Simulation summary

Within r²SCAN, GaN (P63mc) (wurtzite structure, under a constant hydrostatic tension of 2 GPa, in tension along [0001], other stresses relaxed, stress and strain counted from the hydrostatic state) is found to have a min. Ga-N distance at max. stress (neighbors defined at zero strain) of 1.96 Å and a length of the longest original Ga–N bond at the stress maximum of 2.24 Å.
Within r²SCAN, Rh (fcc) sigma-3 (112)[1$\bar{1}$0] symmetric tilt grain boundary containing C (area per solute atom of 0.71 nm²) (remark: only its sign was checked against measurements) is found to have a Rice-Wang change in work of separation per solute atom, solute at its most stable site on either fracture surface (negative if embrittling) of -0.70 eV and a segregation-induced change in ideal work of fracture per unit area, solute at its most stable site on either fracture surface of -0.16 J m-2.
An O atom (neighbours Ga at 1.81 Å (which has 4 O), In at 2.18 Å (5 O), In at 2.18 Å (6 O); 2.78 Å from the defect) at an O vacancy (charge +1; the missing O was bonded to 1 In, 1 Ga and 1 Zn; nearest metals In at 1.9 Å, Zn at 2.0 Å, Ga at 2.7 Å, Zn at 3.4 Å and Ga at 3.5 Å) in amorphous indium gallium zinc oxide with an atomic ratio of In:Ga:Zn = 1:2:1 was studied in r²SCAN (remark: not checked against measurements; a learned potential made the glass; it may ionize in a larger cell; this form is never the stable one in HSE06), where its contact hyperfine parameter for O-17 equals -49.3 MHz, its ¹⁷O hyperfine coupling A$_{xx}$ (smallest-magnitude principal value) equals -42.6 MHz, its principal ¹⁷O HFCC (middle in magnitude) equals -42.7 MHz and its largest-magnitude ¹⁷O A-tensor principal component equals -62.6 MHz.
Within scalar-relativistic r2SCAN, a neutral Cl atom interacting with a neutral Tl atom in vacuum (lowest electronic state found, relative to the separated-atom limit) (remark: not checked against measurements) is found to have an interatomic potential energy U(r) at r = 0.3 Å of 8035.7 eV, an interatomic potential energy U(r) at r = 0.35 Å of 5423.9 eV, an interatomic potential energy U(r) at r = 0.4 Å of 3772.3 eV, an interatomic potential energy U(r) at r = 0.45 Å of 2683.0 eV, an interatomic potential energy U(r) at r = 0.5 Å of 1955.4 eV and an interatomic potential energy U(r) at r = 0.6 Å of 1110.2 eV.
Within r2SCAN+rVV10, an unsupported (001) nanosheet comprising 2 cationic layers of orthorhombic Pbcn-ZrO$_{2}$ (Miller indices referred to a 5.0 × 5.6 × 5.2 Å cell, clean surface) (remark: not checked against measurements; the Pbcn crystal isn't quite a minimum; the film left that phase as it relaxed, and what it became depends on the search) is found to have a mean bond length in cation plane 1 from each surface, averaged over both sides of 2.048 Å.
Within r2SCAN-D4//PBE0-D3(BJ), the gas-phase reaction As(OEt)3 + NH3 → As(NH2)(OEt)2 + EtOH (remark: not checked against measurements; the barrier from the reactants' complex may be much higher) is found to have a ΔH^‡ at 298 K for one step, referenced to isolated reactants of 76.3 kJ/mol.
AlCl3 adsorbed on chlorinated rutile TiO2(110) with 2.6 terminal and 2.6 bridging Cl per nm² (coverage 0.87 per nm², intact) was studied in r2SCAN+rVV10, where its distortion energy of the surface on adsorption equals 0.86 eV, its adsorbate contribution to the deformation energy equals 1.06 eV, its adsorbate-surface interaction energy E$_{int}$ at the adsorbed geometry equals -3.69 eV, its non-local van der Waals contribution to the adsorption energy equals -0.49 eV, its adsorption ΔZPE equals 0.04 eV and its highest-frequency harmonic mode of the adsorbate equals 668 1/cm.
Within RPBE on rescaled r2SCAN geometries, an isolated 1.12 nm thick (10$\bar{1}$0) slab of MoP (molybdenum phosphide) (P$\bar{6}$m2) (8 atomic planes, asymmetric terminations, P-terminated upper surface with an ordered array of 9.7 F adatoms per nm², 300 K, current parallel to [1$\bar{2}$10]) (remark: not checked against measurements) is found to have a G$_{ball}$/W of 7.85 G₀/nm, a ballistic conductance per unit cross-sectional area of 0.539 ×10¹⁵ S/m², a ballistic conductance per unit area relative to bulk of 0.892, a conductivity relative to bulk at the same constant relaxation time of 0.626 and a ballistic conductance normalised by that of the bare film for the same transport direction of 0.962.
Within DLPNO-CCSD(T)/CBS//B3LYP-D4 plus ωB97M-V/SMD solvation, the aqueous cleavage of the Si-Si bond of Si(SiH3)(PH2)(OH)-SiH3 (a cluster model of silicon with phosphorus) by water (3 further explicit waters, in pure water, associative path) (remark: this method missed its lab check) is found to have a Gibbs free energy barrier at 25 °C (largest rise from the reactants or any preceding minimum) of 122.5 kJ/mol and a log10 of the pseudo-first-order Eyring rate constant per bond in s⁻¹ at 25 °C in pure water of -8.7.
polar orthorhombic (Pca21) Hf$_{0.5}$Zr$_{0.5}$O$_{2}$ with Al on 12.5% of the cation sites and F on 6.25% of the anion sites (stress-free, one Hf$_{14}$Zr$_{14}$Al$_{4}$O$_{60}$F$_{4}$ SQS, homogeneous ferroelectric reversal along the tetragonal-mediated path) was studied in r2SCAN+rVV10 (remark: not checked against measurements; a more distorted form of the stress-free polar phase is lower; the tetragonal structure is distorted), where its activation barrier for ferroelectric switching equals 52.3 meV per formula unit, its energy of the switched state referenced to the as-built state, dopants staying on the same sites equals 35.7 meV per formula unit and its ½ΔP on switching, c-axis component equals 36.4 μC/cm2.
A Hf atom (in C9H17HfN2O3; bonded to 2 N and 5 C, and to O of the surface) of the adsorbed product of the step O-Hf(C5H5)(NMe2)2* + O3 → O-Hf(C5H5)(NMe2)(NMeCH2-OOOH)* (earlier: HfCp(NMe2)3 binds at O-H and loses NMe2 as HNMe2) on α-cristobalite SiO$_{2}$(101) surface with 4.9 single silanol groups per nm² (θ = 0.61 nm⁻²) was studied in r2SCAN ΔSCF on r2SCAN+rVV10 geometries (remark: not checked against measurements; the product may have lower forms; less sure for a transition metal in a compound), where its ΔBE(Hf 4f7/2) relative to Hf bonded to 3 N and 5 C in HfCp(NMe2)3(g) equals 1.19 eV, its initial-state part of the Hf 4f7/2 shift (relative to Hf bonded to 3 N and 5 C in gaseous HfCp(NMe2)3) equals 1.62 eV and its final-state (screening) part of the Hf 4f7/2 shift (relative to Hf bonded to 3 N and 5 C in gaseous HfCp(NMe2)3) equals -0.43 eV.
Within PBE0-D3(BJ)//ωB97X-D3(BJ), the dipolar dissociation (DD) channel e + SiH$_{3}$(OCH$_{2}$CF$_{3}$) → H⁻ + [SiH$_{2}$(OCH$_{2}$CF$_{3}$)]⁺ + e (gas phase, rearranged cation) (remark: not checked against measurements) is found to have a reaction threshold energy from thermochemistry at 0 K of 9.73 eV.